DFT results

Task: estimate the r2SCAN+rVV10 result for Ba4PtI3 [P2/c].
Answer: minimum barium–platinum bond distance d_min 3.05 Å and minimum barium–iodine bond distance d_min 3.48 Å

Q: What does r2SCAN+rVV10 give for NaTl5Br6 [C2/m]?
A: The formation energy per atom is -1.06 eV per atom.

Q: What does r2SCAN shifted to the HSE06 gap give for Ag2RuF6 [C2/m]?
A: The refractive index n at 16° from [010] (λ = 589 nm) is 1.87, the index of refraction at 589 nm for light polarized 21° from the c-axis is 1.89 and the RI at 589 nm (vibration direction 14° from a) is 1.92.

Q: What does r2SCAN give for SrMg2Au2Ge2 [R-3m]?
A: The Au 5d PDOS per atom integrated over occupied states is 9.7, the occupied Au 5d band center relative to the Fermi level is -5.38 eV, the Ge 4s PDOS per atom integrated over occupied states is 1.7, the occupied Ge 4s band center relative to the Fermi level is -8.53 eV, the Ge 4p PDOS per atom integrated over occupied states is 3.7 and the occupied Ge 4p band center relative to the Fermi level is -2.60 eV.